Within r2SCAN + Landauer transport, molybdenum at the Σ3 (111) coherent twin boundary with a [1-10] tilt axis in fcc iridium (dopant on Ir site, 3.12 dopant atoms/nm²) (remark: this method missed its lab check on pure metals' clean boundaries; may not be converged) is found to have a specific resistance added to the clean boundary's of 0.173 fΩ m², a specific resistance of 0.271 fΩ m², a mean electron reflection probability of 33.8 % and a Landauer conductance per area of 1.249 ×10¹⁵ S/m².